DFT results

AlGa$_{35}$Se$_{36}$ (space group P3m1) / HSE06+D3 / theoretical E$_g$ (with SOC): 1.73 eV / D$_{calc}$: 5.18 g/cm^3 / energy relative to the most stable decomposition products: 2 meV atom⁻¹